First-principles data

crystal & space group & system & method & remark & result \\
\hline
Nb4V2Mo3 (10-10) surface & P-3m1 & t_film = 7.8 Å & DFT-PBEsol & - & N(E) within ~0.2 eV of E_F 1.120 states/eV per atom \\
Zn2In4SeS7 & Pm & - & rev-vdW-DF2 & - & cell volume per atom 24 Å³/atom \\
AuAg3 & I4/mmm & Cu on the Au site, 1/8 substitution & DFT-r2SCAN & - & N(E) within ~0.4 eV of E_F 0.256 states/eV per atom \\
Au2ZnAt4 & P-42m & Hg on the Zn site, 1/4 substitution & DFT-r2SCAN & - & substitution energy E_sub 0.7 eV \\
Ge7Si4C & Cm & neutral antisite Si on the Ge sublattice (site 5 of 7), 36-atom host supercell & DFT-PBEsol & - & N(E) within ~0.4 eV of E_F 0.095 states/eV per atom \\
SrRuGe3 & I4mm & Os on the Ru site, 1/5 substitution & optB88-vdW & doubtful: it includes the strain energy of another functional's geometry & substitution energy E_sub 0.5 eV \\
Ti2Ta2Nb2C3 & C2/m & - & DFT-PBEsol & - & cell volume per atom 13 Å³/atom \\
Ca4AuSnN2 & Amm2 & - & optB88-vdW & - & N(E) within ~0.2 eV of E_F 0.257 states/eV per atom \\
Ni3In & I4/mmm & - & DFT-r2SCAN & - & Fermi-surface average of v_F 1.906 10⁵ m/s \\
RbKCa2Sb2 & P4mm & Sr on the Rb site, 1/4 substitution & EV93 & - & calculated max. energy gap near E_F 1.032 eV; calculated E_gap (HOMO-LUMO) 0.097 eV \\
TaPt5 & C2/m & (110) surface, 14.1 Å film & DFT-r2SCAN & - & N(E) within ~0.2 eV of E_F 0.606 states/eV per atom \\
TaTi4C5 & I4/m & (001) surface, 8.7 Å film & MS-B86bl & - & N(E) within ~0.2 eV of E_F 0.203 states/eV per atom \\
KLi3Ta4O12 & Im-3 & W on the Ta site, 1/8 substitution & DFT-HSE06 & - & calculated max. energy gap near E_F 3.805 eV; calculated E_gap (HOMO-LUMO) 0.000 eV \\
Ag2Si4BiAs5 & P1 & - & DFT-HSE06 & - & calculated band gap E_g 0.3 eV \\
BaPdSeS & P21/m & - & MS2 & doubtful: it includes the strain energy of another functional's geometry & ΔH_mix relative to BaPdS2 (Cmcm) and BaPdSe2 (Cmcm) 4.969 meV per atom \\
Sr2GeS4 & P21/m & Lu on the Sr site (site 2 of 2), 1/8 substitution & WC & - & total spin magnetic moment of the cell 0.994 Bohr magnetons; largest on-site spin moment 0.212 Bohr magnetons \\